DFT results

1. LiCeCu2P2(11-20) surface (P-3m1), 5.9 Å thick film: PBEsol+SOC density of states within about 0.2 eV of the Fermi energy 1.494 states/eV per atom, maximum spin magnetic moment on a single atom 0.726 Bohr magnetons, largest absolute orbital contribution to an atom's magnetic moment 0.636 Bohr magnetons
2. Ti2InN, (11-20)-oriented slab, thickness ≈ 9 Å, indices referred to the ordered cell, Tl substituted for the outermost In: MS1 density of states within about 0.2 eV of the Fermi energy 0.506 states/eV per atom
3. Ru2Rh3Pt4 (C2/m), (100) surface, 5.5 Å film: r2SCAN+SOC density of states within about 0.2 eV of the Fermi energy 1.370 states/eV per atom
4. Ba2SrCa(110) surface (F-43m), 16.6 Å thick film: LDA (remark: doubtful) density of states within about 0.2 eV of the Fermi energy 1.552 states/eV per atom
5. ZrPt8 (I4/mmm): PBEsol density of states within about 0.2 eV of the Fermi energy 0.909 states/eV per atom
6. Cs2TaBr6 (P-3m1), (0001) surface, 12.5 Å film: WC density of states within about 0.2 eV of the Fermi energy 1.032 states/eV per atom
7. SrMg2PtGa (I4mm): PBEsol density of states within about 0.2 eV of the Fermi energy 0.523 states/eV per atom
8. ScZr2Zn6, (10-10)-oriented slab, t_film ≈ 13 Å, surface ∥ parent {11-20}_hex, In replacing the outermost Zn: HSE06 density of states within about 0.2 eV of the Fermi energy 0.546 states/eV per atom
9. TiTa2NbMo4(11-20) surface (R-3m), 4.5 Å thick film: PBEsol density of states within about 0.2 eV of the Fermi energy 1.312 states/eV per atom
10. CoCuSn6 (R-3): r2SCAN density of states within about 0.2 eV of the Fermi energy 0.537 states/eV per atom
11. Ta3W2Mo3(100) surface (Immm), 8.0 Å thick film: PBEsol density of states within about 0.2 eV of the Fermi energy 0.831 states/eV per atom
12. BaAu2Ga2 (I4/mmm): WC density of states within about 0.2 eV of the Fermi energy 0.556 states/eV per atom
13. BaSr2Au6, (10-10) film, about 7 Å thick ({11-20} on the underlying hexagonal axes), with Pt for the outermost Au: WC density of states within about 0.2 eV of the Fermi energy 0.759 states/eV per atom
14. MnRhTe (F-43m), (110) surface, 10.7 Å film: HSEsol density of states within about 0.2 eV of the Fermi energy 0.361 states/eV per atom, spin polarization around the Fermi energy 56.02 %, maximum spin magnetic moment on a single atom 4.356 Bohr magnetons
15. TaPt4(101) surface (I4/m), 13.3 Å thick film: r2SCAN density of states within about 0.2 eV of the Fermi energy 0.748 states/eV per atom
16. Y3PtPd2Sn3 (P-62m): PBEsol density of states within about 0.2 eV of the Fermi energy 0.333 states/eV per atom, Hill shear modulus 52.05 GPa, aggregate Young's modulus Y (VRH) 135.1 GPa, c11 182.3 GPa, c12 69.20 GPa, c13 89.09 GPa
17. Pd3S(100) surface (Cmcm), 7.3 Å thick film: HSE06 density of states within about 0.2 eV of the Fermi energy 0.290 states/eV per atom
18. ScSe (P-6m2): HSE06 density of states within about 0.2 eV of the Fermi energy 1.114 states/eV per atom, average v_F 2.986 10⁵ m/s
19. MoReS3Te (Pm), isolated sheet, 5 monolayers: vdW-DF2 (remark: doubtful: the cells may differ in a second way, such as a distortion that only some of them made, so their differences needn't come from the stated change) density of states within about 0.2 eV of the Fermi energy 0.656 states/eV per atom
20. MgZrAg (P4/nmm): HSE12 density of states within about 0.2 eV of the Fermi energy 0.246 states/eV per atom
21. PrPd2Si2(100) surface (I4/mmm), 4.1 Å thick film: PBEsol (remark: not the ground state) density of states within about 0.2 eV of the Fermi energy 2.134 states/eV per atom, spin polarization around the Fermi energy 57.57 %, maximum spin magnetic moment on a single atom 2.112 Bohr magnetons
22. U2O2Te (I4/mmm): PBEsol+U (remark: doubtful) density of states within about 0.2 eV of the Fermi energy 1.407 states/eV per atom, spin polarization around the Fermi energy 98.70 %
23. Co2PtSi2, (100)-oriented slab, thickness ≈ 13 Å, indices referred to the ordered cell, Ir substituted for the outermost Co: OFR2 density of states within about 0.2 eV of the Fermi energy 0.641 states/eV per atom
24. NbCo2Cu (Fm-3m): PBEsol density of states within about 0.2 eV of the Fermi energy 0.379 states/eV per atom, average v_F 3.481 10⁵ m/s, Hill shear modulus 57.56 GPa, aggregate Young's modulus Y (VRH) 159.5 GPa, c11 250.8 GPa, c12 223.6 GPa
25. LaY4Al2(10-11) surface (R-3m), 9.0 Å thick film: HISS density of states within about 0.2 eV of the Fermi energy 0.853 states/eV per atom
26. Sr3BiS4 (I4/mmm), (100) surface, 15.0 Å film: PBEsol density of states within about 0.2 eV of the Fermi energy 0.152 states/eV per atom
27. Fe2Co3Ni2, (100)-oriented slab, thickness ≈ 8 Å, indices referred to the ordered cell, Ru substituted for the outermost Fe: N12 density of states within about 0.2 eV of the Fermi energy 1.202 states/eV per atom, spin polarization around the Fermi energy -35.14 %, maximum spin magnetic moment on a single atom 2.557 Bohr magnetons
28. IrRhZnGa(110) surface (F-43m), 4.2 Å thick film: HSE06 density of states within about 0.2 eV of the Fermi energy 0.381 states/eV per atom
29. Sc4FeGa3 (P4/mmm), (110) surface, 6.8 Å film: PBEsol density of states within about 0.2 eV of the Fermi energy 1.038 states/eV per atom, spin polarization around the Fermi energy -20.05 %, maximum spin magnetic moment on a single atom 1.250 Bohr magnetons
30. MgRh4Ge6(001) surface (I-42m), 13.6 Å thick film: HSE06 density of states within about 0.2 eV of the Fermi energy 0.237 states/eV per atom
31. FeSn4(101) surface (P4/mcc), 4.2 Å thick film: r2SCAN density of states within about 0.2 eV of the Fermi energy 0.493 states/eV per atom, spin polarization around the Fermi energy -12.21 %, maximum spin magnetic moment on a single atom 2.363 Bohr magnetons
32. V2MoCr (Fm-3m): r2SCAN density of states within about 0.2 eV of the Fermi energy 0.845 states/eV per atom, average v_F 5.135 10⁵ m/s